Computed values

1. YGaI4 (C2/m), sheet, 3 layers: LDA (remark: doubtful: the result may have an error that comes from the set-up or the analysis) CBM effective mass 0.54 m0
2. Al$_{5}$GaP$_{2}$As$_{4}$ (C2): PBEsol compression modulus 93 GPa
3. Zn$_{3}$SeTe$_{2}$ (P6$_{3}$mc): Stillinger-Weber (force field) compression modulus 69 GPa
4. Ti$_{6}$RhCu (I4/mmm): r2SCAN cell parameter a 4.282 Å, unit cell dimension c 13.71 Å, theoretical density 5.996 g/cm³, mean NN distance 2.705 Å, closest atom–atom distance 2.666 Å
5. Hg$_{3}$SSe$_{2}$ (Cmc2$_{1}$): HSE06 (remark: doubtful: it includes the strain energy of another functional's geometry) ΔH$_{f}$ -0.28 eV/atom
6. CaPtSi(001) surface (P2$_{1}$3), thickness t = 6.3 Å: rMS-RPBEl (remark: doubtful: it includes the strain energy of another functional's geometry) surface energy per unit area 1.24 J m-2
7. CsAuZnSe$_{2}$ (Cmme), aluminum atom occupying a zinc lattice site, 25% Al doping: r2SCAN cell parameter a 6.302 Å, b-axis lattice constant 13.70 Å, unit cell dimension c 6.813 Å, avg. dopant–NN distance (4 neighbors) 2.425 Å, ΔV$_{atom}$/V$_{atom}$ 0.454 %
8. CoNiCu2 (P3m1): r2SCAN DOS near E$_{F}$ (about ±0.4 eV) 0.698 states/eV per atom, spin polarization P close to the Fermi level -57.33 %, highest spin magnetic moment among all atomic sites 1.970 Bohr magnetons
9. WPt2 (Immm): PBEsol DOS near E$_{F}$ (about ±0.4 eV) 0.513 states/eV per atom
10. ScTa$_{2}$Fe$_{9}$ (C2/m), niobium atom occupying a tantalum lattice site, 1 out of 6: PBEsol substitution energy E$_{sub}$ 0.18 eV
11. AgAuAl$_{2}$O$_{4}$ (P$\bar{6}$m2), neutral antisite silver on the aluminum sublattice, 32-atom host supercell, chemical potentials taken from the elemental phases: r2SCAN energy of formation 9.45 eV
12. Sn$_{3}$Ge$_{3}$Si$_{5}$C (Cm): PET-OMat-S (machine-learned potential) volume per atom 22.8 Å3/atom
13. BaPtAl$_{2}$ (R3m), neutral vacancy on the aluminum sublattice (site 1 of 2), 32-atom host supercell: HSE06 DOS near E$_{F}$ (about ±0.4 eV) 0.547 states/eV per atom
14. InAlPAs (I212121), Ge substituting for Al, 1 in 8: r2SCAN substitution energy E$_{sub}$ 2.19 eV
15. MnFeSi$_{2}$ (P4/mmm), neutral vacancy on the silicon sublattice, 32-atom host supercell, chemical potentials taken from the elemental phases: r2SCAN (remark: doubtful: the cells may be in different spin or electronic states, so their differences needn't come from the stated change) energy of formation 0.82 eV
16. Sc$_{4}$AsTe$_{4}$ (C2/m), neutral vacancy on the scandium sublattice (next to 2 As and 4 Te), 27-atom host supercell, chemical potentials taken from the elemental phases: r2SCAN+SOC (remark: doubtful: it includes the strain energy of another functional's geometry) energy of formation 2.77 eV
17. Ba$_{2}$TiTaO$_{6}$ (Fm$\bar{3}$m), hafnium atom occupying a tantalum lattice site, 1 out of 4: LDA (remark: doubtful: it includes the strain energy of another functional's geometry) substitution energy E$_{sub}$ -1.89 eV
18. VIr$_{2}$(001) surface (I4$_{1}$/amd), thickness t = 17.3 Å: r2SCAN electron work function 5.09 eV
19. Li2HfF6 (P-31m): r2SCAN calculated widest band gap in the vicinity of the Fermi level 8.301 eV, calculated occupied-unoccupied gap 8.301 eV
20. Rb2CdCl2Br2 (I4/mmm), neutral Cu interstitial, 35-atom cell: HSE06 calculated widest band gap in the vicinity of the Fermi level 2.243 eV, highest spin magnetic moment among all atomic sites 0.082 Bohr magnetons
21. TaW2Mo5 (I4/mmm), neutral Mo-on-W antisite, 32-atom cell, from the pure elements: rev-vdW-DF2 (remark: doubtful: it includes the strain energy of another functional's geometry) energy of formation 0.02 eV
22. Hf3CoGe2 (Pnma): r2SCAN+rVV10 volume per atom 17.5 Å3/atom
23. Ba3LaSn2O9 (P-3m1), neutral O vacancy (6-fold site), 30-atom cell: optB88-vdW DOS near E$_{F}$ (about ±0.4 eV) 0.001 states/eV per atom
24. Rh2Ni3, (0001) film, about 10 Å thick ({111} on the underlying cubic axes): HSE06 DOS near E$_{F}$ (about ±0.2 eV) 0.428 states/eV per atom, spin polarization P close to the Fermi level -28.89 %, highest spin magnetic moment among all atomic sites 1.232 Bohr magnetons
25. Ba$_{4}$ScBi$_{3}$O$_{12}$ (Im$\bar{3}$m): r2SCAN-L DOS near E$_{F}$ (about ±0.4 eV) 0.157 states/eV per atom
26. In$_{4}$P$_{2}$AsSb (P3m1), germanium atom occupying an indium lattice site (next to 3 P and 1 Sb), 1 out of 16: SCAN+rVV10 (remark: doubtful: the moment doesn't fit the electron count, so bands are partly filled on this k-mesh) cell spin magnetic moment 0.667 Bohr magnetons, highest spin magnetic moment among all atomic sites 0.083 Bohr magnetons
27. Cs$_{2}$PdS$_{2}$(010) surface (Immm), thickness t = 11.0 Å: PBEsol surface energy per unit area 0.47 J m-2
28. Sc2Cu2Sn (Cmmm), (110) surface, 11.8 Å film: HISS calculated energy band gap 0.00 eV
29. Co$_{3}$Si (P6$_{3}$/mmc), molybdenum atom occupying a silicon lattice site, 1 out of 6: r2SCAN ΔV$_{atom}$/V$_{atom}$ 1.947 %
30. WMo$_{2}$S$_{5}$Te (P3m1), neutral antisite tungsten on the tellurium sublattice, 36-atom host supercell, chemical potentials taken from the elemental phases: r2SCAN+rVV10 energy of formation 4.43 eV
31. Eu$_{2}$MgZnAl$_{6}$ (C222): r2SCAN compression modulus 58 GPa
32. ordered W$_{1.5}$Mo$_{0.5}$Cr(101) surface (P4/mmm), thickness t = 11.6 Å: r2SCAN+rVV10 DOS near E$_{F}$ (about ±0.2 eV) 0.830 states/eV per atom